Simulation summary

| Compound | Space group | Case | Method | Calculated band gap [eV] |
|---|---|---|---|---|
| As1 Ga3 P1 Sb1 | P3m1, no. 156 | +1.5% biaxial strain in the (0001) plane, other dimensions held | DFT (r2SCAN) | 0.0 |
| Mo1 Ru3 Si3 Zr2 | Amm2, no. 38 | - | DFT (r2SCAN) | 0.0 |